GeMo2Si7V2 (#8) was studied in rSCAN (remark: doubtful: it includes the strain energy of another functional's geometry), where its enthalpy of mixing ΔH_mix from the Cmme end members VMoGe4 and VMoSi4 equals 10.13 meV per atom.